Calculated properties

AuCuSb2, (10-10) film, about 11 Å thick, with Pb for the outermost Sb
functional: DFT (PBEsol)
near-Fermi-level density of states (DOS, window half-width ≈ 0.2 eV): 0.312 states/eV per atom

Pd6GeSi2 (space group No. 157), silicon-site aluminum (Al_Si), on 1 of 6 sublattice sites
functional: MACE-MPA-0 (machine-learned potential)
substitution energy E_sub: -0.4 eV